Formula; Symmetry; Method; Remark; E_form [eV/atom]
Lu4Si3GeO14; Pm; r2SCAN+rVV10; -; -3.34
HfZr3Mo4N4; I4mm; r2SCAN+SOC; -; -1.28
YAgSe2; P-3m1; PET-OMat-S+D3(BJ) (machine-learned potential); -; -1.22
CsRb2InBrCl3; Pm; DFT (PBEsol); -; -1.65
Cd3Sc3As3SeS2; Cm; SevenNet-l3i5 (machine-learned potential); -; -0.79
InB4P4Sb; Imm2; DFT (PBEsol); -; 0.01
Hf4NbWAl6; C2/m; HSE06 hybrid DFT; -; -0.30
RbYSSe; R3m; r2SCAN meta-GGA; -; -2.11
stannite-type Cu2ZnSiTe4; -; DFT-LDA; -; -0.13
ZrGeS3Te; P3m1; HSE06 hybrid DFT; doubtful: it includes the strain energy of another functional's geometry; -0.74
ZrTi2S5Se; P3m1; r2SCAN+D3(BJ); -; -1.62
ScRhNiZn; F-43m; PET-OMat-S (machine-learned potential); -; -0.59